RhCu2Ga (space group #123), under uniaxial strain of +2% in the [110] direction
functional: DFT (r2SCAN)
remark: without LO-TO splitting
highest zone-center phonon frequency: 244 cm⁻¹

Na2AgAuTe2 (space group #187)
functional: DFT (PBEsol)
remark: without LO-TO splitting
highest zone-center phonon frequency: 168 cm⁻¹